Simulation summary

MACE-MPA-0 (machine-learned potential) run on Sr2BaBN3 (P4/mmm) finished: lowest optical phonon frequency at Γ (imaginary shown as negative) = 57.26 cm-1
PET-OMat-S (machine-learned potential) run on V3N (P6322), constrained to the W3N lattice finished: lowest optical phonon frequency at Γ (imaginary shown as negative) = 51.93 cm-1
HSE run on SrRh2B2N (I4/mmm), under 5 GPa finished: lowest optical phonon frequency at Γ (imaginary shown as negative) = 132.1 cm-1
MACE-MPA-0 (machine-learned potential) run on ordered In0.6Ga0.4P0.4Sb0.6 (C2), -0.8% equibiaxial strain in (010) finished: lowest optical phonon frequency at Γ (imaginary shown as negative) = 59.04 cm-1
GGA-PBEsol run on RbNaMgO2 (C2/c), under 15 GPa finished: lowest optical phonon frequency at Γ (imaginary shown as negative) = 75.13 cm-1, mean electronic dielectric constant ε_∞ = 3.122, direction-averaged n(0) = 1.767
HSE run on Co2N (Pnnm), +5.4% shear deformation between [010] and [100] finished: lowest optical phonon frequency at Γ (imaginary shown as negative) = 53.07 cm-1
HSE run on YScIn2N4 (P4mm), under biaxial strain of +2% in the (001) plane, other dimensions fixed finished: lowest optical phonon frequency at Γ (imaginary shown as negative) = 39.54 cm-1
HSE06+D3(BJ) run on TiNBr (R-3m), [11-20] axis strained uniaxially by -3% finished: lowest optical phonon frequency at Γ (imaginary shown as negative) = 86.01 cm-1
HSE12 run on CdSe (P42/mnm), +3.6% shear deformation between [110] and [001] finished: lowest optical phonon frequency at Γ (imaginary shown as negative) = 17.43 cm-1
PET-OMat-S (machine-learned potential) run on Si3Ge7 (R3m), +2% biaxial strain in the (0001) plane finished: lowest optical phonon frequency at Γ (imaginary shown as negative) = 48.32 cm-1
r²SCAN run on ordered RbIBr0.5Cl0.5 (Cm), +1.12% shear deformation between [001] and [010] finished: lowest optical phonon frequency at Γ (imaginary shown as negative) = 23.63 cm-1, mean electronic dielectric constant ε_∞ = 3.150, direction-averaged n(0) = 1.775
GGA-PBEsol run on FeSi-type RuSi (P213) finished: lowest optical phonon frequency at Γ (imaginary shown as negative) = 163.5 cm-1
SevenNet-0 (machine-learned potential) run on TiCo4Ga (F-43m), on the lattice of LuCo4Ga finished: lowest optical phonon frequency at Γ (imaginary shown as negative) = 32.19 cm-1
MACE-MPA-0 (machine-learned potential) run on Ti3Pb (P63/mmc) finished: lowest optical phonon frequency at Γ (imaginary shown as negative) = 55.39 cm-1
GGA-PBEsol run on 1T-PtTe2, -1.6% equibiaxial strain in (0001) (remark: doubtful: it relaxed to a cell whose proportions differ from the given one's by over 8%) finished: lowest optical phonon frequency at Γ (imaginary shown as negative) = 108.4 cm-1
MACE-MPA-0 (machine-learned potential) run on LaPdSi (I41md) finished: lowest optical phonon frequency at Γ (imaginary shown as negative) = 63.13 cm-1